At the HSE06@PBE level, the (100) Ga₄AlPAs₄ surface (No. 44) (4.0 Å slab) (remark: doubtful: the k-points may have missed a band edge, or a crossing of bands) shows a conduction band minimum below the vacuum level of 3.4 eV.
At the r2SCAN+D3(BJ) level, a sheet of tetradymite-type Bi2Te2Se (R-3m) (2 layers) shows a conduction band minimum below the vacuum level of 4.5 eV.
At the r²SCAN level, the (112̄0) Hg₄ZnSeTe₄ surface (No. 160) (4.5 Å slab) shows a conduction band minimum below the vacuum level of 3.6 eV.
According to PBE, the (112̄0) CaAl₂PbSi surface (No. 156) (6.5 Å slab) has a conduction band minimum below the vacuum level of 3.9 eV.